Simulation summary

With PBEsol, we obtain for hexagonal PbTi$_{2}$ (#194) a compression modulus of 116 GPa.
With PBEsol, we obtain for Cd3Zn2Se3STe (Cm) a compression modulus of 54 GPa.
Calculations on orthorhombic Y$_{2}$SSe$_{2}$ (#71) with PET-OMAD-S (machine-learned potential) yield a compression modulus of 51 GPa.
With HSE06, we obtain for Zr5Pt3 (P-4m2) a compression modulus of 159 GPa.
Calculations on tetragonal Pt$_{4}$Ti$_{2}$HfP$_{4}$ (#121) with PET-MAD-S 1.6 (machine-learned potential) yield a compression modulus of 126 GPa.
Calculations on cubic TlPt$_{3}$ (#221) with HSE06 yield a compression modulus of 205 GPa.
With PET-OMat-S (machine-learned potential), we obtain for Ca2LaLu (P4mm) a compression modulus of 23 GPa.
With PET-OMat-S (machine-learned potential), we obtain for monoclinic ZnCuIr$_{2}$ (#12) a compression modulus of 208 GPa.